DFT results

Within hybrid DFT (HSE06), CrFCl2 (space group #71) (+2% biaxial strain in the (001) plane) is found to have a harmonic mean of the directional hole effective masses of 1.862 m₀ and a maximum local spin moment of 2.937 Bohr magnetons.